First-principles data

Formula & Symmetry & Case & Method & Remark & Surface energy [J/m2] & measured \\
\hline
CdBa$_{2}$ & I4/mmm & (110) face, 17.8 Å thick & r²SCAN & - & 0.39 & - \\
MgFe4Sn6 & I-42m & (100) surface, 9.8 Å film & BEEF-vdW & doubtful: it includes the strain energy of another functional's geometry & 0.83 & - \\
BeNaP & P6$_{3}$/mmc & (11$\bar{2}$0) face, 3.7 Å thick & SOGGA & - & 0.98 & - \\
CaO (burnt lime) & P6$_{3}$/mmc & (10$\bar{1}$0) face, 10.3 Å thick & PBEsol & - & 0.79 & CaO (Fm-3m): mean surface energy 1.3 J/m² \\
Zr2Ni2GeSb & I-42d & (110) surface, 4.2 Å film & PBEsol & - & 1.79 & - \\
NiCo$_{2}$Fe$_{3}$ & P4mm & (110) face, 5.2 Å thick & PBEsol & - & 2.77 & - \\
Mg$_{3}$Ca & P6$_{3}$/mmc & (0001) face, 10.6 Å thick & MEAM (force field) & - & 0.57 & - \\
AlGaCu & P4/nmm & (101) face, 9.9 Å thick & LDA & doubtful: it includes the strain energy of another functional's geometry & 1.30 & - \\
AlCoIrMg & F$\bar{4}$3m & (110) face, 8.4 Å thick & PET-OMat-S (machine-learned potential) & - & 1.72 & - \\
Cu$_{2}$Mg$_{2}$Ca & C2/m & (010) face, 8.1 Å thick & HSE12s & doubtful: it includes the strain energy of another functional's geometry & 0.81 & - \\
Ti5Sb & Cmmm & (010) surface, 19.5 Å film & LDA & doubtful: it includes the strain energy of another functional's geometry & 2.48 & - \\
SnPd$_{3}$Ag$_{2}$ & C2/m & (010) face, 8.3 Å thick & r²SCAN & - & 1.24 & - \\